Computed values

r²SCAN with HSE06 band edges gives Ge on Zn's site in Zn2Ge2AsP3 [C2] a (+2/+1) level relative to the valence band maximum of 1.01 eV, a (+2/+1) level's depth below the conduction band minimum of 0.79 eV, a (+1/0) level relative to the valence band maximum of 1.21 eV, a (+1/0) level's depth below the conduction band minimum of 0.58 eV, a (0/-2) level relative to the valence band maximum of 1.77 eV and a (0/-2) level's depth below the conduction band minimum of 0.03 eV.

DD-RSH-CAM gives S on Cd's site in CdS [P63mc] (site 2b at 1/3 2/3 0.17) a (+2/+1) level relative to the valence band maximum of 0.72 eV, a (+2/+1) level's depth below the conduction band minimum of 2.03 eV, a (+1/0) level relative to the valence band maximum of 1.31 eV, a (+1/0) level's depth below the conduction band minimum of 1.44 eV, a (0/-1) level relative to the valence band maximum of 2.28 eV and a (0/-1) level's depth below the conduction band minimum of 0.47 eV.